compound; case; method; remark; Co 2p3/2 binding energy shift relative to the substrate peak [eV]; Co 2p3/2 XPS shift due to initial-state effects, measured from the substrate's own peak [eV]; core-hole screening contribution to the Co 2p3/2 BE shift relative to the substrate signal [eV]
adsorbate-free Co (0001) facet; "surface Co atom (bonded to 9 Co, and to Mo of the adsorbate; 0.2 Å below the adsorbate-free surface's top heavy atom) beside reacted MoCl5 (split into Cl4Mo (on Co) and Cl (on Co)), areal coverage of 1.19 per square nanometer"; r2SCAN ΔSCF on r2SCAN+rVV10 geometries; "its lab check passed, but had no case like this; other products may be lower; about the mean of a spin-split line"; 0.17; 0.03; 0.14